According to PBEsol+D3, CaZnOS in P6$_3$mc has a wavenumber of the lowest-lying optical phonon at the Brillouin zone centre (negative if imaginary) of 74.76 cm⁻¹.
At the WC level, CaYPtGa in Amm2 shows a theoretical E$_{gap}$ of 0.00 eV.
According to PBEsol, CsCaTlF$_4$ in I4mm has a reciprocal of the direction-averaged inverse hole effective mass of 1.698 m_e.
According to r2SCAN, V6RhCo in Pm-3 has a theoretical E$_{gap}$ of 0.00 eV.
At the r2SCAN+rVV10 level, CdGe2As2 in R-3m shows a volume of 20.7 Å3/atom.
According to rVV10, TlCdFBr2 in P21/m (+1% biaxial strain in the (001) plane, other dimensions held) has a theoretical minimum direct energy gap of 2.814 eV.
At the r2SCAN level, Y3AlN in Pm-3m (+1.6% biaxial strain in the (111) plane) shows a ρ$_{ab}$ (phonon-limited, 300 K) of 27.36 μΩ·cm, an e-ph resistivity at 300 K (I ∥ c) of 26.87 μΩ·cm, an electron-phonon interaction constant lambda of 0.228 and an electron mean free path λ (300 K) of 8.712 nm.
At the Stillinger-Weber (force field) level, HgZn$_2$SSe$_2$ in P3m1 (remark: without LO-TO splitting) shows a highest Γ-point phonon frequency of 430 cm⁻¹.
At the rev-vdW-DF2 level, Sr$_6$PbO$_8$ in Fm$\bar{3}$m (remark: doubtful: it includes the strain energy of another functional's geometry) shows a formation energy of -2.63 eV/atom.
According to PET-MAD-S 1.6 (machine-learned potential), Ga$_2$Al$_2$N$_3$P in Cmm2 ((001)-plane biaxial strain: +1%) has a volume of 13.1 Å3/atom.
According to optB88-vdW, Co$_2$RuSi$_2$ in I4/mmm (remark: doubtful: it includes the strain energy of another functional's geometry) has a formation energy of -0.06 eV/atom.
At the PBEsol level, BeCuGe$_2$As$_4$ in I$\bar{4}$2m shows a wavenumber of the lowest-lying optical phonon at the Brillouin zone centre (negative if imaginary) of 80.95 cm⁻¹.
At the PBEsol level, ZrTiSi in I4/mmm shows a near-Fermi-level density of states (DOS, window half-width ≈ 0.2 eV) of 0.882 states/eV per atom, a G$_H$ of 69.70 GPa, a VRH Young's modulus of 179.6 GPa, a stiffness matrix element C11 of 187.8 GPa, a stiffness matrix element C12 of 142.3 GPa and a stiffness matrix element C13 of 78.00 GPa.
According to BLYP, La$_3$Zn$_2$Ga in P4/mmm ((100)-plane biaxial strain: -1.5%) has a near-Fermi-level density of states (DOS, window half-width ≈ 0.2 eV) of 1.156 states/eV per atom, an energy relative to the unstrained structure of 2.549 meV per atom and an average of the two in-plane principal stresses (tension taken as positive) of -0.929 GPa.
According to optB88-vdW, HfIn2Tl in I-4m2 (remark: without LO-TO splitting) has a highest Γ-point phonon frequency of 139 cm⁻¹.
At the BEEF-vdW level, AgTaCl$_6$ in R$\bar{3}$ shows a bulk modulus of 16 GPa.
At the LDA level, CrCuSi2Te6 in R3 (remark: doubtful: it relaxed to a cell whose proportions differ from the given one's by over 8%) shows a volume of 24.6 Å3/atom.
According to HSE06+D3, AlAsSiSe in P3m1 (+2% [11$\bar{2}$0] uniaxial strain) has a theoretical E$_{gap}$ of 1.53 eV.
At the HSE06 level, Ca$_2$O$_2$Cl$_3$ in C2/m (uniaxially strained by -3% along [100], zero transverse strain) (remark: without LO-TO splitting) shows a highest Γ-point phonon frequency of 1229 cm⁻¹.
At the SOGGA level, RaPdBr$_6$ in R$\bar{3}$m shows a volume of 29.3 Å3/atom.
According to LDA, YTiCu in P4/nmm (at the lattice parameters of YScCu) has a magnetic moment of 0.00 μB/atom.
According to HSE06, Cs$_2$SnHgBr$_6$ in R$\bar{3}$ ((0001)-plane biaxial strain: +2.4%) has a lattice constant a of 8.310 Å, a unit-cell edge length c of 19.16 Å, a ρ of 4.627 g/cc, a mean nearest-neighbor separation of 3.060 Å, a min. Cs–1NN distance of 3.864 Å and a largest Cs–ligand distance in the first coordination shell of 4.448 Å.
At the MACE-MPA-0 (machine-learned potential) level, Mn$_2$Pb in P6$_3$/mmc shows a formation energy of 0.45 eV/atom.
At the r2SCAN level, Al$_2$TeSe$_4$ in I4/m ((001)-plane biaxial strain: +1%) shows a volume of 27.3 Å3/atom.
At the r2SCAN level, MgLu$_2$HfO$_6$ in R3 shows a wavenumber of the lowest-lying optical phonon at the Brillouin zone centre (negative if imaginary) of 119.4 cm⁻¹, an average electronic part of the relative permittivity of 3.877, a n$_{avg}$ (long-wavelength limit, mean over directions) of 1.969 and a double refraction (n$_e$ − n$_o$) of -0.051.
At the r2SCAN level, In$_4$N$_2$PAs in Pm (shear strain of +2.25% between the [010] and [001] directions) shows a wavenumber of the lowest-lying optical phonon at the Brillouin zone centre (negative if imaginary) of 43.47 cm⁻¹.
At the r2SCAN level, ordered In$_{0.5}$Al$_{0.5}$Sb in P$\bar{4}$m2 ((001)-plane biaxial strain: +1%) shows an out-of-plane strain ε$_⊥$ for the (001) orientation of -1.035 %.
At the PET-OMat-S (machine-learned potential) level, Cd$_3$GeN in Pm$\bar{3}$m shows a volume of 19.9 Å3/atom.
At the vdW-DF3-opt2 level, Ru2PtNi in Cmmm (+1.6% biaxial strain in the (100) plane) shows a near-Fermi-level density of states (DOS, window half-width ≈ 0.2 eV) of 1.549 states/eV per atom, a mean Fermi speed of 3.420 10⁵ m/s, an energy relative to the unstrained structure of 8.795 meV per atom and an average of the two in-plane principal stresses (tension taken as positive) of 6.687 GPa.
At the LDA level, Sr2Pt2In in Immm shows a near-Fermi-level density of states (DOS, window half-width ≈ 0.2 eV) of 0.546 states/eV per atom.
According to HSE06, IrRhAgGa in F$\bar{4}$3m has a stiffness matrix element C44 of 77.52 GPa, a Hill-averaged Poisson ratio of 0.378, a longitudinal wave velocity of the polycrystalline aggregate of 4.573 km s⁻¹, a transverse acoustic velocity v$_T$ in polycrystalline form of 2.025 km s⁻¹ and a Debye temperature derived from elastic moduli of 278.4 K.
At the PET-OMAD-S (machine-learned potential) level, Al4AsSb3 in I-42m shows a formation energy of -0.19 eV/atom.